First-principles data

FeIr₃ (Fmmm); r2SCAN; calculated bandgap energy 0.00 eV
TaV₁₀Zr (C2/m); optB88-vdW; calculated bandgap energy 0.00 eV
AuCu₂ (Cmcm); HSE06; calculated bandgap energy 0.00 eV
As₂Ga₇P₅ (R3m); PBEsol; calculated bandgap energy 1.07 eV
zinc-blende GaN (F-43m); HSE06; calculated bandgap energy 3.00 eV; vs measured: band gap 3.3 eV (zincblende, low temperature)
Ni₆SbTa (Cmmm), constrained to the Ni₆BiSb lattice; HSE06 (remark: doubtful: it relaxed to a cell whose proportions differ from the given one's by over 8%); calculated bandgap energy 0.00 eV
W4Ni3 (P6/mmm), on the lattice of Ta4Ni3; HSEsol+SOC; calculated bandgap energy 0.00 eV
stannite Cu2ZnSiTe4 (I-42m); HISS+SOC; calculated bandgap energy 1.20 eV; vs measured: band gap 1.47 eV (tetragonal)
AsBaGeRh₂ (Fmm2); HSE06; calculated bandgap energy 0.00 eV
Hg₃K₆O (C2/m), pressure: 3 GPa; PBEsol; calculated bandgap energy 0.00 eV
FrI₂K (R3̄m), biaxially strained by +1.5% in the (0001) plane; HSE06; calculated bandgap energy 4.53 eV
C₄HfMoSi₂ (P3m1), biaxially strained by +1% in the (0001) plane; r2SCAN; calculated bandgap energy 0.00 eV
TiIr2Ga (I4/mmm); HSE12s; calculated bandgap energy 0.00 eV
BeSeTeZn (Cc); HSE06; calculated bandgap energy 3.00 eV
MgSn₅Te₆ (C2/m); HSE06; calculated bandgap energy 0.34 eV
Mn₄Si₃SnY₂ (Amm2); PBEsol; calculated bandgap energy 0.00 eV
AgMo₅NbPt (Pmm2); HSE12s+SOC; calculated bandgap energy 0.00 eV
Br₅ClInLi₂Rb (P1); DD-r²SCANH; calculated bandgap energy 5.99 eV
CaMgS₂ (P4/mmm), biaxially strained by +3.6% in the (001) plane; r2SCAN; calculated bandgap energy 2.70 eV
RbTlS (R3m); HSE06; calculated bandgap energy 2.11 eV
AlAs₅Ga₂In₂ (R3m), constrained to the Ga₂AlIn₂Sb₅ lattice; HISS; calculated bandgap energy 0.00 eV
gamma′-AlNi₃ (Pm3̄m); LDA (VWN); calculated bandgap energy 0.00 eV; vs measured: band gap 0 eV (Cu3Au type, a metal, no gap)
CaO₂ (C2/c); WC; calculated bandgap energy 3.08 eV
gupeiite (Fe₃Si), -1.2% uniaxial strain parallel to [110]; PBEsol+DMFT; calculated bandgap energy 0.00 eV; vs measured: unstrained Fe3Si (Fm-3m): band gap 0 eV (metallic, no gap)